Calculated properties

- (10-10)-oriented trigonal Ga6SbAs5 surface (P31m, trigonal), 18.2 Å film: DFT (LDA) EA 4.4 eV
- (010)-oriented orthorhombic InScYN3 surface (Pmmn, orthorhombic), 4.7 Å film: DFT-PBEsol EA 2.4 eV